DFT results

crystal, space group, system, theory, density of states within about 0.4 eV of the Fermi level [states/eV per atom]
La4 Se5 Y1, "I4/mmm, #139", "P substitutional on Se (next to 6 La), 1/25 substitution", hybrid DFT (HSE06), 0.432